Calculated properties

compound & symmetry & functional & ΔEf [eV/atom] \\
\hline
tetragonal InPPt₆ & #123 & DFT-PBE & -0.1 \\